First-principles data

formula & case & theory & remark & log10 uptake rate on W(110) minus log10 uptake rate on ZrO$_{2}$ at 150 °C & log10 uptake rate on W(110) minus log10 uptake rate on ZrO$_{2}$ at 250 °C & log10 uptake rate on W(110) minus log10 uptake rate on ZrO$_{2}$ at 350 °C \\
\hline
bare W(110) versus hydroxylated monoclinic ZrO$_{2}$($\bar{1}$11), with 4.5 bridging OH per nm² & initial uptake of tetrakis(dimethylamido)hafnium after the inhibitor butanal (100 Pa; a full layer wherever it stays), precursor pressure of 10 Pa & transition-state theory on rev-vdW-DF2//r2SCAN+rVV10 (no better than guessing on published processes) & this method missed its lab check on sticking probabilities; first steps on ideal surfaces, not a film's selectivity; this approach missed its lab check on selectivity; uptake on W(110) may be too high; uptake on ZrO2 is rough & -19.7 & -18.0 & -16.8 \\